Simulation summary

Within r2SCAN+D3(BJ), TaMo₃S₈ [Imm2] (-1.5% biaxial strain in the (010) plane) is found to have an atomic volume of 17.7 A^3/atom.

K5AgS3 [P-62m] (+1.5% biaxial strain in the (0001) plane, other dimensions held) was studied in DFT-LDA, where its calculated min. direct gap equals 0.992 eV.

GeSiO₄ [Cmmm] (+1% biaxial strain in the (001) plane) was studied in DFT (PBEsol), where its a equals 6.123 angstrom, its cell parameter along the b axis equals 6.190 angstrom, its c equals 2.770 angstrom, its density equals 5.211 g cm⁻³, its mean nearest-neighbour distance equals 1.816 angstrom and its shortest O–neighbor distance in the first coordination shell equals 1.797 angstrom.

Within MACE-MPA-0 (machine-learned potential), Ni₂CuIn [F-43m] is found to have a minimum optical phonon frequency ω_min at the Γ point (imaginary modes negative) of 126.7 cm-1.

Sn₄SiGe₅ [Imm2] (-1.5% uniaxial strain along [010]) was studied in r2SCAN meta-GGA, where its atomic volume equals 27.0 A^3/atom.

Au₂GeO₂ [C2/c] was studied in DFT (PBEsol), where its me* equals 0.74 mₑ.

Within vdW-DF-C09, Al₃B₃N₄P₂ [Cm] is found to have a ΔHf of -0.64 eV/atom.

Within r2SCAN+rVV10, RbLi₄La [P6/mmm] (-3% uniaxial strain along [0001]) is found to have a calculated energy band gap of 0.00 eV.